- amorphous InGaZnO4 cooled from the melt at 3 K/ps, O atom (bonded to 2 In, 1 Ga and 1 Zn; 2.93 Å from the defect) at interstitial H (charge -1; as a hydroxyl; nearest metals Zn at 2.3 Å, Zn at 2.5 Å, In at 2.6 Å, In at 2.6 Å and Ga at 3.0 Å): r2SCAN (remark: such values missed their lab check; a learned potential made the glass; it may ionize in a larger cell; metals trap two of the electrons, and in HSE06 such forms are almost never as stable as charge +1) electric quadrupole coupling constant C_Q of the O-17 nucleus 1.13 MHz, ηQ 0.27